Calculated properties

- Ge(100)(2×1) with two Cl atoms per dimer (one on each Ge), etch step (*Ge)2(*GeCl)GeCl + NH3(g) → (*Ge)2(*GeCl)Ge(NH2) + HCl(g) (NH3 replacing Cl), cell area 1.28 nm²: transition-state theory on r²SCAN+rVV10 (remark: this method missed its lab check on barriers; the products lie above the transition state; the saddle may be that of another motion) decadic logarithm of the barrier-crossing frequency per vacant site in s⁻¹ from the gas at 1 Torr and 25 °C -4.8, decadic logarithm of the barrier-crossing frequency per vacant site in s⁻¹ from the gas at 1 Torr and 250 °C -2.0, decadic logarithm of the barrier-crossing frequency per vacant site in s⁻¹ from the gas at 1 Torr and 600 °C -0.4, common logarithm of the rate coefficient in s⁻¹ for crossing the barrier from the adsorbed state at 25 °C 0.1, common logarithm of the rate coefficient in s⁻¹ for crossing the barrier from the adsorbed state at 250 °C 5.2, common logarithm of the rate coefficient in s⁻¹ for crossing the barrier from the adsorbed state at 600 °C 8.0
- otherwise H-terminated Ge(001)-(2×1), reaction Si2H6(g) → SiH3* + SiH3* (dissociative adsorption; SiH3 goes to the Ge atom and SiH3 to the Si atom) at the two atoms of one dimer (bare Ge and bare Si), 2.56 nm² supercell: transition-state theory on r²SCAN+rVV10 (remark: this method missed its lab check on barriers) log10 of the number of barrier crossings per second per free site from the gas at 1 Torr, 300 °C 0.3, log10 of the number of barrier crossings per second per free site from the gas at 1 Torr, 400 °C 0.6, log10 of the number of barrier crossings per second per free site from the gas at 1 Torr, 500 °C 0.8, log10 of the rate coefficient in s⁻¹ for crossing the barrier out of the adsorbed state at 300 °C 6.9, log10 of the rate coefficient in s⁻¹ for crossing the barrier out of the adsorbed state at 400 °C 7.7, log10 of the rate coefficient in s⁻¹ for crossing the barrier out of the adsorbed state at 500 °C 8.3
- hydroxylated α-cristobalite SiO2(101) with 4.9 single silanols per nm², reaction O-Sn(NMe2)3* + NH2 → O-Sn(NMe2)2(NMeCH2)* + NH3 (hydrogen abstraction by a radical; following O-H* + Sn(NMe2)4 → O-Sn(NMe2)3* + HNMe2; the grafted Sn is bonded to one O of the surface), 1.63 nm² supercell: transition-state theory on HSE06-D3(BJ)//r²SCAN+rVV10 (remark: not checked against measurements; a lower path may exist; depends on whether the radical takes a hydrogen bond) log10 of the number of barrier crossings per second per free site from the gas at 1 Torr, 100 °C 3.6, log10 of the number of barrier crossings per second per free site from the gas at 1 Torr, 200 °C 3.5, log10 of the number of barrier crossings per second per free site from the gas at 1 Torr, 300 °C 3.5, log10 of the number of barrier crossings per second per free site from the gas at 1 Torr, 400 °C 3.5
- Si(100)-(2×1) with H-Si-Si-H surface dimers, reaction Si-H* + B2H6 → Si-B2H5* + H2 (ligand exchange on a hydrogen-ended surface), 1.18 nm² supercell: transition-state theory on ωB97M-V//r²SCAN+rVV10 (remark: not checked against measurements; other bonds change too) log10 of the number of barrier crossings per second per free site from the gas at 1 Torr, 100 °C -14.2, log10 of the number of barrier crossings per second per free site from the gas at 1 Torr, 200 °C -10.6, log10 of the number of barrier crossings per second per free site from the gas at 1 Torr, 300 °C -8.2, log10 of the number of barrier crossings per second per free site from the gas at 1 Torr, 400 °C -6.5, log10 of the rate coefficient in s⁻¹ for crossing the barrier out of the adsorbed state at 100 °C -7.1, log10 of the rate coefficient in s⁻¹ for crossing the barrier out of the adsorbed state at 200 °C -3.0
- bare β-Si3N4(0001) slab, etch step CF3I(g) → CF2 (on 1 N) + F (on 1 Si) + I (on 1 Si) (CF3I breaking its C-I bond), cell area 1.50 nm²: transition-state theory on rev-vdW-DF2//r²SCAN+rVV10 (remark: not checked against measurements; the surface is metastable, as it has a lower form) decadic logarithm of the barrier-crossing frequency per vacant site in s⁻¹ from the gas at 1 Torr and 250 °C -1.2, decadic logarithm of the barrier-crossing frequency per vacant site in s⁻¹ from the gas at 1 Torr and 600 °C 0.0, common logarithm of the rate coefficient in s⁻¹ for crossing the barrier from the adsorbed state at 25 °C -10.5, common logarithm of the rate coefficient in s⁻¹ for crossing the barrier from the adsorbed state at 250 °C -0.4, common logarithm of the rate coefficient in s⁻¹ for crossing the barrier from the adsorbed state at 600 °C 5.0